First-principles data

We ran GGA-PBE on a Ta atom occupying a vanadium lattice site (Ta(V)) (next to 4 C and 2 N) in tetragonal V2CN (P4/mmm, #123) (1 in 16) and found that its ΔE_sub is 0.10 eV. When a (110) thin film of ZnSe (about 8 Å thick) is calculated with LDA, the calculated energy gap is 1.79 eV. When rhombohedral ZnGeN2(11-20) surface (R3m, #160) (4.8 Å film) is calculated with r²SCAN, the γ_surf is 1.50 J/m2. We ran vdW-DF-cx on VAlBi (P3112) and found that its mean density of states in a window of roughly ±0.2 eV centred on EF is 0.628 states/eV per atom, its spin polarisation in the vicinity of the Fermi level is 33.01 % and its largest local magnetic moment (spin contribution) is 0.650 Bohr magnetons. When an isolated sheet of monoclinic MoSeTe (Cm, #8) (1 layer) is calculated with rev-vdW-DF2 (remark: doubtful), the EA is 4.40 eV. We ran GGA-PBEsol on cubic SrCa (Pm-3m, #221) and found that its bulk elastic modulus is 15 GPa. We ran LDA on monoclinic La4Y2O9(001) surface (C2/m, #12) (8.8 Å film) and found that its EA is 1.76 eV. We ran PET-OMat-S (machine-learned potential) on tetragonal Fe2Co3Cu3 (P4mm, #99) and found that its bulk elastic modulus is 146 GPa. When a neutral vacancy on the Ru sublattice (V(Ru)) in tetragonal RuGa3 (P4_2/mnm, #136) (32-atom cell, Ru-rich) is calculated with PET-MAD-S 1.6 (machine-learned potential), the E_form is 3.15 eV. We ran GGA-PBE on hexagonal Co2PBr(11-20) surface (P-6m2, #187) (6.5 Å film) and found that its mean density of states in a window of roughly ±0.2 eV centred on EF is 0.980 states/eV per atom. When the (11-20) surface of AlBiO3 (R-3) (10.1 Å film) is calculated with PBE+D3(BJ), the E_vac − E_VBM is 5.90 eV. We ran GGA-PBE on orthorhombic IrNi2Au (Pmmm, #47) and found that its cell volume per atom is 13.6 Å3/atom.